compound & space group & system & theory & result \\
\hline
As$_7$Ga$_2$In$_5$ & R3m & - & DFT-HSE06 & calculated widest gap near the Fermi level 0.353 eV; calculated gap between filled and empty levels 0.353 eV \\
NbPb$_2$ & Fddd & - & DFT-HSE06 & density of states within about 0.4 eV of the Fermi level 0.441 states/eV per atom \\
Hg$_3$Se$_4$Sn & Pmn2$_1$ & - & r2SCAN+D3(BJ)+SOC & mean electron effective mass 0.34 m_e \\
Ag$_2$Ba$_3$Sn$_2$(010) & C2/m & thickness t = 9.9 Å & DFT (LDA) & calculated band gap 0.0 eV \\
MgSe$_4$TeZn$_4$(010) & Imm2 & thickness t = 8.2 Å & DFT-PBEsol & ionization energy 5.5 eV \\
AuGaTe$_3$(010) & P-1 & thickness t = 12.8 Å & DFT (LDA) & ionization energy 4.7 eV \\
CsInP$_2$Zn(110) & C2/m & thickness t = 11.9 Å & r2SCAN+D3(BJ)-ATM & ionization energy 3.2 eV \\
MoNi$_4$Si$_6$W & Pm & - & optPBE-vdW & calculated band gap 0.0 eV \\
C$_3$Hf$_2$Nb(10-10) & P-3m1 & thickness t = 5.6 Å & DFT-PBEsol & work function 3.7 eV \\
NSc$_3$Si & P4/mbm & - & PET-OMAD-S (machine-learned potential) & formation energy -1.3 eV/atom \\
Ge$_2$NbRu$_3$(110) & P4/mmm & thickness t = 4.2 Å & DFT-r2SCAN & surface energy 1.7 J/m2 \\
barium hexafluorozirconate(110) & Cmme & thickness t = 12.6 Å & BEEF-vdW & electron affinity 2.2 eV \\